Computed values

| compound | space group | system | functional | remark | isotropic ²⁹Si hyperfine coupling a [MHz] | axial ²⁹Si hyperfine coupling b (A∥ = a + 2b) [MHz] |
|---|---|---|---|---|---|---|
| 3C-SiC | - | C–C defect pair (C_Si–C_Si), 3C polytype, charge +1, spin 1/2, about Cs symmetry, nucleus: Si with 4 C at 1.88 to 1.92 Å, 4.3 Å from the atom with the most spin | r2SCAN on HSE06 geometries | the isotropic part lacks core polarization | -14.1 | -2.09 |
| Si | - | In–Au defect pair (In_Si–Au_Si), charge 0, spin 1, about C3v symmetry, nucleus: Si with 4 Si at 2.35 to 2.36 Å, 5.93 Å from the atom with the most spin, mean of 6 alike | HSE06 | the ground state is unsure; the isotropic part lacks core polarization | -8.17 | -2.09 |
| α-quartz SiO₂ | P3₂21, no. 154 | Li–N defect pair (Liᵢ–N_O), charge -1, spin 1/2, about C1 symmetry, nucleus: Si with 4 O at 1.66 to 1.74 Å, with the most spin | PBEsol on HSE06 geometries | this charge is never the stable one; the isotropic part lacks core polarization | -889 | -32.3 |
| beta-Si₃N₄ | - | Ti–Al defect pair (Ti_Si–Al_Si), charge 0, spin 1/2, about C1 symmetry, nucleus: Si with 4 N at 1.73 to 1.74 Å, 3.34 Å from the atom with the most spin | r2SCAN on HSE06 geometries | the isotropic part lacks core polarization | 5.91 | -0.48 |